DFT results

Ag1 Al1 Hg2 Te4 (I-42m), external pressure of 6 GPa
functional: HSE06
relative volume change: -10.21 %